Calculated properties

The (11-20) face of rhombohedral AgCrTe2 (space group R-3m) (5.9 Å slab) was studied in DFT-r2SCAN, where its surface formation energy equals 0.48 J m-2. Within DFT-PBEsol, Ag_{Pt} (11-fold site) in tetragonal MnPt5P (space group P4/mmm) (site fraction 1/20) is found to have a density of states within about 0.4 eV of the Fermi energy of 0.402 states/eV per atom, a DOS spin polarization near EF of 35.43 % and a largest atomic spin magnetic moment of 3.973 μ_B. A sheet of rhombohedral VTe2H (space group R3m) (1-layer slab) was studied in TASK, where its theoretical direct gap Eg,dir equals 1.486 eV. Within DFT-r2SCAN, triclinic In5SnSe6 (space group P-1) (dopants close together) is found to have a density of states within about 0.4 eV of the Fermi energy of 0.083 states/eV per atom. Ag_{Zn} in monoclinic ordered Rb2Cd0.5Zn0.5Sn (space group C2/m) (site fraction 1/4) was studied in DSH (remark: doubtful), where its net μ_spin per cell equals 1 μ_B. Within DFT (LDA), Ge substituting for Sb in a sheet of ScSbSe3 (1 in 4) (remark: doubtful) is found to have a work function of 5.95 eV. Within r²SCAN+D3(BJ)-ATM, V_{Au}[0] in monoclinic Sr2AuBiO6 (space group C2/m) (50-atom simulation cell) is found to have a net μ_spin per cell of 3 μ_B and a largest atomic spin magnetic moment of 0.605 μ_B. Ga_{Pb} in trigonal CsAgPbF6 (space group P312) (16.7% Ga doping) was studied in DFT-r2SCAN, where its net μ_spin per cell equals 1 μ_B and its largest atomic spin magnetic moment equals 0.211 μ_B. Within DFT-r2SCAN, the (100) surface of Si2C (space group I-4m2) (4.9 Å film) is found to have a nearest-neighbor distance averaged over all atoms of 1.937 Å, a separation of the film's two opposite outermost atomic planes of 4.497 Å and a shortest interatomic distance d_min of 1.831 Å. The (11-20) face of rhombohedral silver chloride (space group R3m) (8.4 Å slab) was studied in PET-MAD-S 1.6 (machine-learned potential) (remark: doubtful: the cells may differ in a second way, such as a distortion that only some of them made, so their differences needn't come from the stated change), where its surface formation energy equals 0.10 J m-2. monoclinic Au3Ag8 (space group C2/m) was studied in r²SCAN+SOC (remark: doubtful: it includes the strain energy of another functional's geometry), where its E_f equals -0.06 eV per atom. monoclinic ordered AgAl0.25Ga0.75Te2 (space group Cm) was studied in DFT-HSE06 (remark: doubtful: it includes the strain energy of another functional's geometry), where its ΔH_mix relative to AgAlTe2 (Pmn21) and AgGaTe2 (Pmn21) equals 0.096 meV atom⁻¹. A sheet of hexagonal bismuth tellurochloride (space group P63mc) (1-layer slab) was studied in rev-vdW-DF2 (remark: doubtful), where its electron affinity χ equals 4.23 eV. Within WC, Zn2AlNO2 (space group Cmc21) is found to have a theoretical energy gap of 1.71 eV. Within DFT-r2SCAN, monoclinic HoH2O2Cl (space group P21/m) is found to have an E_f of -2.33 eV per atom. Hf substituting for Ta (next to 6 N) in Ta2Nb4CN5 (space group Pmm2) (1 in 8) was studied in DFT-r2SCAN, where its substitution energy E_sub equals -0.22 eV. Within optB88-vdW, Al_{Zn} (site 1 of 2) in orthorhombic Ca2Zn3 (space group Immm) (8.33% Al doping) is found to have a density of states within about 0.4 eV of the Fermi energy of 0.533 states/eV per atom. Within DFT-PBEsol, CoRhAs2 (space group P21/m) is found to have an atomic volume of 14.1 A^3/atom. orthorhombic Ir2PbGe (space group Pmc21) was studied in DFT (LDA), where its density of states within about 0.4 eV of the Fermi energy equals 0.526 states/eV per atom. Within DFT-PBEsol, the (100) face of monoclinic TaIrO4 (space group C2/m) (11.9 Å slab) is found to have a theoretical energy gap of 0.68 eV. Within DFT-PBEsol, the (100) face of orthorhombic Ca2Au2Cu (space group Immm) (4.2 Å slab) is found to have a work function of 3.43 eV. Ce_{La} in orthorhombic Mg2LaNbN4 (space group Pmn21) (site fraction 1/4) was studied in DD-RSH-CAM, where its theoretical energy separation between the highest filled and lowest empty states equals 3.623 eV, its net μ_spin per cell equals 1 μ_B and its largest atomic spin magnetic moment equals 0.926 μ_B. Within DFT-PBEsol, TlIn4I5 (space group Immm) is found to have an atomic volume of 39.6 A^3/atom. Within rev-vdW-DF2, the (100) face of tetragonal W2RuPt (space group I4/mmm) (7.8 Å slab) (remark: doubtful: it includes the strain energy of another functional's geometry) is found to have a surface formation energy of 3.54 J m-2.